Computed values

Y2NiSi3 (Fddd, #70)
functional: DFT-PBEsol
net spin moment: 0.0 Bohr magnetons per atom

Pd3Bi4 (C2/m, #12)
functional: DFT-r2SCAN
net spin moment: 0.0 Bohr magnetons per atom

MgZnAs2 (C2/m)
functional: r²SCAN+rVV10
net spin moment: 0.0 Bohr magnetons per atom

NiW4S8 (P6_3mc, #186)
functional: r²SCANh
net spin moment: 0.0 Bohr magnetons per atom

Rb2NiTeO6 (P-3m1, #164)
functional: r²SCAN+U
net spin moment: 0.0 Bohr magnetons per atom

TiAs2O5 (P2_1, #4)
functional: DFT-HSE06
net spin moment: 0.0 Bohr magnetons per atom

Ir3BeGa2 (P4mm, #99)
functional: DFT-r2SCAN
net spin moment: 0.0 Bohr magnetons per atom

Ag24RuSb7O32 (C2, #5)
functional: DFT-r2SCAN
remark: the magnetic order is undecided
net spin moment: 0.0 Bohr magnetons per atom

AuZn16Ge8Si8As31 (P1)
functional: r²SCANh
net spin moment: 0.0 Bohr magnetons per atom

TiAlSi (P4/nmm, #129)
functional: DFT-r2SCAN
net spin moment: 0.0 Bohr magnetons per atom

α-nickel(II) sulfide (P6_3/mmc, #194)
functional: DFT-r2SCAN
net spin moment: 0.0 Bohr magnetons per atom

PbNb2O6 (lead metaniobate) (C2/c, #15)
functional: DFT-r2SCAN
net spin moment: 0.0 Bohr magnetons per atom

SiO2 (Pm-3m)
functional: DFT-r2SCAN
net spin moment: 0.0 Bohr magnetons per atom

La4GeS2 (Cmcm, #63)
functional: DFT-r2SCAN
remark: the magnetic order is undecided
net spin moment: 0.1 Bohr magnetons per atom

Zr2O3(TeO3) (P2_1, #4)
functional: DFT-r2SCAN
net spin moment: 0.0 Bohr magnetons per atom

SnIr3Te5 (P2/m, #10)
functional: DFT-r2SCAN
net spin moment: 0.0 Bohr magnetons per atom